Simulation summary

compound & symmetry & method & result \\
\hline
Ti3VN4 & Pm-3m & r2SCAN & formation energy -1.79 eV atom⁻¹ \\
BaMgPdZn$_2$ & Imm2, No. 44 & r2SCAN & bulk modulus 48 GPa \\
Zn$_2$(SeO$_4$)(TeO$_3$) & P2$_1$, No. 4 & r2SCAN & elastic constant C$_{44}$ 18.8 GPa; elastic constant C$_{55}$ 28.8 GPa; elastic constant C$_{66}$ 24.5 GPa; elastic constant C$_{15}$ 17.5 GPa; elastic constant C$_{25}$ 7.1 GPa; elastic constant C$_{35}$ 19.6 GPa \\
Ta$_6$VOs & I4/mmm, No. 139 & r2SCAN & ε$_2$ at 0.5 eV excluding the intraband (Drude) term 75; ε$_2$ at 0.75 eV excluding the intraband (Drude) term 52; ε$_2$ at 1 eV excluding the intraband (Drude) term 29; ε$_2$ at 1.25 eV excluding the intraband (Drude) term 28; ε$_2$ at 1.5 eV excluding the intraband (Drude) term 26; ε$_2$ at 2 eV excluding the intraband (Drude) term 20 \\
Zr$_5$Ga$_3$ & P6$_3$/mcm, No. 193 & r2SCAN & Zr 4d partial density of states at the Fermi level per eV per Zr atom 0.88; Ga 4s partial density of states at the Fermi level per eV per Ga atom 0.007; Ga 4p partial density of states at the Fermi level per eV per Ga atom 0.15 \\
Ti$_2$Fe$_3$Sn$_2$ & R3m, No. 160 & r2SCAN & largest on-site spin moment (sphere-integrated) 2.74 μB \\
GdAl$_{22}$O$_{34}$ & P$\bar{1}$, No. 2 & r2SCAN & m$_h$ at 4° to [100] 21 m_e \\
Cs$_3$Bi$_2$PuS$_6$ & C2/m, No. 12 & r2SCAN+rVV10 & net spin moment 0.42 μ_B/atom \\
Sm$_3$FeAlS$_7$ & P6$_3$, No. 173 & r2SCAN & largest sphere-integrated spin magnetic moment (4f moments omitted) 3.34 μB; mean spin-splitting energy over the uppermost 1 eV of the occupied bands 0.017 eV; average spin splitting within 1 eV above the conduction band minimum 0.009 eV; energy change from the most favourable altermagnetic order to the most favourable competing order 0.0 meV per magnetic atom \\
Hf$_5$SnSb$_2$ & I4/mcm, No. 140 & r2SCAN & DOS at E$_F$ with SOC 0.62 per eV per atom \\
C$_4$H$_{14}$N$_2$O$_{16}$Se$_6$Zn$_2$ & P$\bar{1}$, No. 2 & r2SCAN+rVV10 & mean atoms-in-molecules (AIM) basin volume for N 10.3 Å³; mean atoms-in-molecules (AIM) basin volume for H 4.2 Å³; mean atoms-in-molecules (AIM) basin volume for Zn 8.7 Å³; mean atoms-in-molecules (AIM) basin volume for C 8.2 Å³; mean atoms-in-molecules (AIM) basin volume for Se 15.2 Å³; mean atoms-in-molecules (AIM) basin volume for O 14.8 Å³ \\
M-dysprosium orthotantalate & - & r2SCAN & bulk-to-shear modulus ratio 2.14; speed of sound (longitudinal) 5.45 km s⁻¹; transverse speed of sound 2.92 km s⁻¹; average elastic wave velocity v$_m$ 3.26 km s⁻¹; Debye temperature θ$_D$ 422 K; minimum lattice thermal conductivity κ$_{min}$ 1.2 W m⁻¹ K⁻¹ \\
Tb(SeO$_3$)F & P2$_1$/m, No. 11 & r2SCAN & V/N 16.9 Å³/atom \\
CoPtBe$_2$ & Fm$\bar{3}$m, No. 225 & r2SCAN & unsigned on-site spin magnetic moment (Co, w/ SOC) 0.99 μB \\
Sc$_8$C$_2$O & C2/m, No. 12 & r2SCAN & mean Bader charge on carbon atoms -2.50 e; mean Bader charge on oxygen atoms -1.58 e \\
CsRbHg2Cl6 & C2/c & r2SCAN+rVV10 & Cl 3p electron count per atom (filled states) 5.6; Cl 3p-band center vs. VBM (occupied states) -1.15 eV \\